Computed values

HF2⁻ attack on a Sc(OH)F(H2O)-NHSc(OH)2(H2O) cluster representing ScN with Sc–N bond rupture in aqueous medium, 3 additional explicit H₂O, etchant at 1 mol L⁻¹, path starting with binding of the new group at the metal center by ωB97M-V/SMD//B3LYP-D4 (remark: this method missed its lab check; includes the metal's uptake of water; the metal may hold too few waters; forms with a further bridge, which can be much lower, were left out) → ΔG of the product complex vs. separated reactants (25 °C) -214.7 kJ mol⁻¹
aqueous cleavage of the Ge-Ge bond of Ge(OH)2-Ge on an edge of a ten-atom cage cut from germanium and capped with H, as on a (100) face (a cluster model of germanium) by OH⁻, extra explicit waters: 3, etchant: 1 M, mechanism: associative by ωB97M-V/C-PCM//B3LYP-D4 (remark: this method missed its lab check) → ΔG of the product complex vs. separated reactants (25 °C) 18.6 kJ mol⁻¹
attack of water on SiF3-OSn(OH)3 (a cluster representing tin silicate) that breaks the Si–O bond in aqueous solution, neat H₂O, associative path, 3 added explicit H₂O by r²SCAN-D4/SMD//B3LYP-D4 (remark: this method missed its lab check; includes the metal's uptake of water; the metal may hold too few waters; forms with a further bridge, which can be much lower, were left out) → ΔG of the product complex vs. separated reactants (25 °C) -44.2 kJ mol⁻¹
Si etch reaction in which HF2⁻(aq) accompanied by NH4⁺(aq) cleaves the Si-Si bond of the model cluster SiH2(OH)-SiH3, with 3 extra water molecules treated explicitly, 1 mol L⁻¹ preassembled etchant, via an associative pathway by DLPNO-CCSD(T)/CBS//B3LYP-D4 plus ωB97M-V/SMD solvation (remark: this method missed its lab check) → ΔG of the product complex vs. separated reactants (25 °C) -108.5 kJ mol⁻¹
the aqueous cleavage of the Si-O bond of Si(NH2)(OH)2-OSiH3 (a cluster model of silicon oxynitride) by HF2⁻ with NH4⁺, 3 further explicit waters, etchant at 1 mol/L, its parts already together, associative path by ωB97M-V/C-PCM//B3LYP-D4 (remark: this method missed its lab check) → ΔG of the product complex vs. separated reactants (25 °C) -13.5 kJ mol⁻¹
Si–O bond scission in SiF3-OSi(OH)3, a molecular model of SiO2, via acidic hydrolysis with H3O⁺ in water, 1 extra explicit H2O, 1 M etchant, associative mechanism by ωB97M-V/SMD//B3LYP-D4 (remark: this method missed its lab check; with so few waters the separated reactants lie too high, so the etchant seems too reactive) → ΔG of the product complex vs. separated reactants (25 °C) 54.9 kJ mol⁻¹
Sn-O bond breaking by H2O2(aq), without O-O scission, in SnO2 modeled as a Sn(OH)2F-OSn(OH)3 cluster, 3 additional explicit H₂O, etchant at 1 mol L⁻¹, path starting with binding of the new group at the metal center by LC-ωPBE-D3(BJ)/SMD//B3LYP-D4 (remark: this method missed its lab check; includes the metal's uptake of water; the metal may hold too few waters; forms with a further bridge, which can be much lower, were left out) → ΔG of the product complex vs. separated reactants (25 °C) -59.6 kJ mol⁻¹
the aqueous cleavage of the Sn-O bond of SnF3-OSi(OH)3 (a cluster model of a silicate of Sn) by HCl, 3 further explicit waters, etchant at 1 mol/L, its parts already together, a path on which the metal first binds the new group by ωB97M-V/C-PCM//B3LYP-D4 (remark: this method missed its lab check; includes the metal's uptake of water; the metal may hold too few waters; forms with a further bridge, which can be much lower, were left out) → ΔG of the product complex vs. separated reactants (25 °C) -139.0 kJ mol⁻¹
aqueous cleavage of the Sn-O bond of Sn(CH3)(OH)2-OSn(OH)2CH3 (a cluster model of a tin-oxo resist) by H2O2 (keeping its O-O bond), 3 additional explicit H₂O, etchant at 1 mol L⁻¹, path starting with binding of the new group at the metal center by ωB97M-V/SMD//B3LYP-D4 (remark: this method missed its lab check; includes the metal's uptake of water; the metal may hold too few waters; forms with a further bridge, which can be much lower, were left out) → ΔG of the product complex vs. separated reactants (25 °C) -3.3 kJ mol⁻¹
In(OH)2(H2O)-PH2 + H2O2 reaction in water (In–P bond oxidation, cluster model of InP), 1 extra explicit H2O, 1 M etchant, multistep oxidation by ωB97M-V/C-PCM//B3LYP-D4 (remark: this method missed its lab check; includes the metal's uptake of water; the metal may hold too few waters) → ΔG of the product complex vs. separated reactants (25 °C) -312.1 kJ mol⁻¹
HF2⁻ attack on a SiF3-OSi(OH)3 cluster representing SiO2 with Si–O bond rupture in aqueous medium, without additional explicit water molecules, etchant 1 mol L⁻¹, associative route by r²SCAN-D4/SMD//B3LYP-D4 (remark: this method missed its lab check; with so few waters the separated reactants lie too high, so the etchant seems too reactive) → ΔG of the product complex vs. separated reactants (25 °C) -54.0 kJ mol⁻¹
Hf–O bond cleavage in the hafnium silicate cluster model Hf(OSiH3)2(OH)–OSiH3 by aqueous H2O2 with the reagent's O–O bond left intact, 3 additional explicit H₂O, etchant at 1 mol L⁻¹, path starting with binding of the new group at the metal center by r²SCAN-D4/SMD//B3LYP-D4 (remark: this method missed its lab check; includes the metal's uptake of water; the metal may hold too few waters; forms with a further bridge, which can be much lower, were left out) → ΔG of the product complex vs. separated reactants (25 °C) -34.7 kJ mol⁻¹
Sn–O bond cleavage in the tin silicate cluster model SnF3–OSi(OH)3 by aqueous H2O2 with the reagent's O–O bond left intact, 3 additional explicit H₂O, etchant at 1 mol L⁻¹, path starting with binding of the new group at the metal center by ωB97M-V/C-PCM//B3LYP-D4 (remark: this method missed its lab check; includes the metal's uptake of water; the metal may hold too few waters; forms with a further bridge, which can be much lower, were left out) → ΔG of the product complex vs. separated reactants (25 °C) -96.8 kJ mol⁻¹
the aqueous cleavage of the Ge-Si bond of Ge(SiH3)(OH)2-SiH3 (a cluster model of SiGe) by OH⁻, no further explicit waters, etchant at 1 mol/L, associative path by ωB97M-V/SMD//B3LYP-D4 (remark: this method missed its lab check; with so few waters the separated reactants lie too high, so the etchant seems too reactive) → ΔG of the product complex vs. separated reactants (25 °C) -50.7 kJ mol⁻¹
HF2⁻ attack on a Sn(OH)F2-OSn(OH)3 cluster representing SnO2 with Sn–O bond rupture in aqueous medium, 3 additional explicit H₂O, etchant at 1 mol L⁻¹, path starting with binding of the new group at the metal center by PBE0-D3(BJ)/SMD//B3LYP-D4 (remark: this method missed its lab check; includes the metal's uptake of water; the metal may hold too few waters; forms with a further bridge, which can be much lower, were left out) → ΔG of the product complex vs. separated reactants (25 °C) -157.4 kJ mol⁻¹
aqueous cleavage of the Si-Si bond of SiF3-SiH2CH3 (a cluster model of carbon-doped silicon) by water, neat H₂O, associative path, 3 added explicit H₂O by PBE0-D3(BJ)/SMD//B3LYP-D4 (remark: this method missed its lab check; a structure keeps a stray imaginary mode) → ΔG of the product complex vs. separated reactants (25 °C) -75.4 kJ mol⁻¹